Simulation summary

BaCu2O2 (I41/amd), +1.5% shear strain between [100] and [001] by hybrid DFT (HSE06) → calculated bandgap energy 2.61 eV
trigonal In2Cu3Ni (P-3m1), +2.4% biaxial strain in the (10-10) plane by DFT (r2SCAN) (remark: doubtful) → strain energy 7.215 meV atom⁻¹
Cd2SnSe2S2 (Fmm2) by DFT (PBEsol) (remark: doubtful) → one-third of the trace of the high-frequency dielectric tensor 6.923, isotropically averaged refractive index n(λ → ∞) 2.631
monoclinic ordered Ba0.2Sr0.4Ca0.4O (C2/m) by DFT (PBEsol) → static εr 30.9